Computed values

trigonal ZrVBr6 (P-31m, No. 162) | optPBE-vdW | net moment: 0.00 μB/atom
hexagonal Te2Se (P6_3mc, No. 186), +1% uniaxial strain along [1-100] | GW (G₀W₀@r2SCAN) | theoretical band gap: 0.68 eV
KHS (R3m) | HSEsol | theoretical band gap: 4.23 eV
monoclinic ZrPt3S3Se5 (Pm, No. 6) | r2SCAN+D3(BJ) | energy of formation: -0.73 eV/atom